- (Si, Ti) co-doped monoclinic ZrO2 (P21/c) with 3.12% Si and 3.12% Ti on the cation sites, fully relaxed, single Zr30SiTiO64 SQS: hybrid DFT (HSE06) (remark: not checked against measurements) theoretical energy band gap (counting any defect levels) 4.9 eV